First-principles data

Crystal, Space group, System, Functional, Calculated bandgap energy [eV]
Al3InP2As2, "P-4m2, tetragonal", under uniaxial strain of +2% in the [110] direction, r²SCAN, 1.60
Au3RhTi4, "I4/mmm, tetragonal", -, HSE06, 0.00